Simulation summary

formula & symmetry & system & theory & remark & result \\
\hline
Si & Fd$\bar{3}$m & sulfur replacing silicon at the Frank partial dislocation bordering an inserted extra plane, Burgers vector 1/3⟨111⟩, line along ⟨110⟩, fault plane (111), core structure: 5/7 ring, with every atom fourfold, one defect per 15.4 Å of line & DFT (r2SCAN) & not checked against measurements & Fermi level above the bulk VBM at which the defect at the core changes between charge states +1 and 0 0.36 eV; Fermi level above the bulk VBM at which the defect in the bulk changes between charge states +2 and +1 0.23 eV; Fermi level above the bulk VBM at which the defect in the bulk changes between charge states +1 and 0 0.58 eV \\
zinc telluride ZnTe & F$\bar{4}$3m & Na_i at the 30° Zn-core Shockley partial, Burgers vector 1/6⟨112⟩, line along ⟨110⟩, glide plane (111), core structure: glide set, unreconstructed, one defect per 17.3 Å of line & HSE06 on r2SCAN geometries & not checked against measurements; includes the potential of a charged line, which depends on the cell & Fermi level above the bulk VBM at which the defect at the core changes between charge states +1 and -1 1.01 eV \\